1. wurtzite GaN (space group P63mc), Pd on Ga's site, charge 0, spin 3/2, about C3v symmetry, nucleus: Ga with 4 N at 1.93 to 1.95 Å, 3.2 Å from the atom with the most spin, mean of 3 alike: HSE (remark: the sign means little, as η is near 1) quadrupole coupling eQVzz/h of ⁶⁹Ga 4.45 MHz, field-gradient asymmetry η 0.95